DFT results

| Crystal | Space group | System | Theory | Remark | Result | expt. |
|---|---|---|---|---|---|---|
| monoclinic AlGa$_2$BAs$_4$ | Cm | (010) surface plane, 9.6 Å film | HSE06 | - | ionisation energy 5.4 eV | - |
| VPt2Pd | P4/mmm | - | vdW-DF2 | - | N(E) within ~0.4 eV of E$_F$ 1.038 states/eV per atom; spin polarisation near the Fermi level 63.47 %; maximum spin magnetic moment on a single atom 1.312 μB | - |
| PtLa | - | (110)-oriented slab, about 13 Å thick | PBEsol | - | a-axis lattice constant 4.188 Å; b 5.923 Å; mean nearest-neighbour distance 2.876 Å; thickness t measured between outermost atomic centres 10.51 Å | - |
| tetragonal Al$_3$Pt$_2$Rh | P4/mmm | - | PET-OMAD-S (machine-learned potential) | - | formation energy per atom -1.0 eV/atom | - |
| triclinic Zn$_7$Ir$_3$ | P$\bar{1}$ | Ni at the Zn position (site 4 of 4), 1 in 21 | r²SCAN+rVV10 | - | N(E) within ~0.4 eV of E$_F$ 0.305 states/eV per atom | - |
| rhombohedral Mn$_4$As$_6$S$_3$ | R3m | P at the As position (site 2 of 4), 1 in 12 | r²SCAN | doubtful: the average over energy may be far from the value at the Fermi level itself, and can even change the other way | N(E) within ~0.4 eV of E$_F$ 0.156 states/eV per atom | - |
| orthorhombic Na$_4$ZnMgSi$_2$Se$_8$ | Amm2 | - | LDA | doubtful: it includes the strain energy of another functional's geometry | excess enthalpy over a mechanical mixture of I$\bar{4}$2m MgNa$_2$SiSe$_4$ and I$\bar{4}$2m ZnNa$_2$SiSe$_4$ 1.922 meV atom⁻¹ | - |
| orthorhombic PtPd$_7$Co | Imm2 | - | EAM (force field) | - | G$_H$ 61.06 GPa; Young's modulus E in the Hill approximation 166.2 GPa; frequency of the highest optical mode at Γ in the computed cell 205.5 cm⁻¹; ν$_{VRH}$ 0.361; speed of sound (longitudinal, polycrystalline) 4.671 km/s; transverse wave speed c$_T$ in a polycrystalline solid 2.179 km/s | - |
| 1T-zirconium ditelluride | P$\bar{3}$m1 | - | rVV10 | - | N(E) within ~0.4 eV of E$_F$ 0.337 states/eV per atom | - |
| tetragonal AlTa | I4$_1$/amd | (101) surface plane, 10.7 Å film | PET-OMAD-S (machine-learned potential) | - | surface energy σ 2.3 J m-2 | - |
| rock salt indium nitride | - | neutral interstitial Co, 32-atom cell | r²SCAN | - | maximum change in position of a host atom 0.334 Å | - |
| orthorhombic Zn$_6$Hg$_4$Cd$_2$Te$_9$Se$_3$ | Fmm2 | - | Stillinger-Weber (force field) | - | mean atomic volume 29 Å³/atom | - |
| triclinic Hf$_3$Lu$_4$O$_{12}$ | P$\bar{1}$ | (110) surface plane, 7.8 Å film | HSE06 | - | mean nearest-neighbour distance 2.053 Å; z$_{max}$ − z$_{min}$ of the slab's atomic positions 8.364 Å; shortest interatomic distance 1.909 Å | - |
| Al$_8$W$_3$ | - | (100)-oriented slab, about 13 Å thick ({320} on the underlying tetragonal axes), with Cu for the outermost Al | PBEsol | - | mean nearest-neighbour distance 2.609 Å; thickness t measured between outermost atomic centres 12.48 Å; nearest-neighbor distance between a substituted site and the rest of the film 2.471 Å | - |
| SnCdSCl2 | No. 63 | sheet, number of layers: 1 | TASK | - | calculated energy gap 4.2 eV | bulk SnCdSCl2 (orthorhombic): band gap 2.87 eV |
| rhombohedral B$_7$P$_2$As$_3$Sb$_2$ | R3m | C at the B position (next to 1 As and 3 P), 1 in 28 | LDA | doubtful: it includes the strain energy of another functional's geometry | substitution energy 3.0 eV | - |